Simulation summary

r2SCAN run on Fe2Co3Pt2 (C2/m) finished: g(EF) = 0.53 per eV per atom